Simulation summary

Ti3NaP4 (space group R-3m, #166); r2SCAN; density 3.50 g/cm³; cohesive energy 4.60 eV/atom; states at Fermi level 0.345 per eV per atom
Tl5GaS4 (space group P-1); HSE06; computed least direct gap 1.89 eV
cation-first GaP/Si7Ge heterojunction with Ga–Si pairs at +2.2% substrate strain; PBEsol; size of the barrier's strain 2.69 %
RbKAl2Si2 (space group Pmma); r2SCAN; volume 26.1 Å³/atom
CsCu3O2 (space group P21/m), (001) surface; r2SCAN+rVV10; ionization potential 1.92 eV
MgInAlO4 (space group Imma); r2SCAN+rVV10; magnetic moment 0.00 μB/atom
(001)-oriented Al2Os2Si surface (space group I4/mmm, #139); PET-MAD (on structures that it relaxed, not DFT); barrier to splitting gaseous H2 by a learned potential, which relaxed the structures 0.53 eV
GeSi2O6 (space group C2, #5); r2SCAN; hole self-trapping energy 0.77 eV; depth of the self-trapped hole's level 2.17 eV